First-principles data

| Compound | Space group | Case | Method | Result |
|---|---|---|---|---|
| monoclinic AuBaO₂ | C2/m | - | r2SCAN meta-GGA | length of lattice vector a 7.320 Å; lattice parameter b 4.228 Å; c-axis length 6.491 Å; mass density 6.535 g/cm3; mean distance to the closest neighbouring atom 2.102 Å; avg. distance from Ba to its 6 NNs 2.676 Å |
| monoclinic Rh₂MnTeO₈ | P2/m | neutral manganese-on-rhodium antisite, 24 atoms per supercell | r2SCAN meta-GGA | average outward displacement of the defect's nearest neighbors -0.060 Å; max. displacement of host atoms 0.129 Å |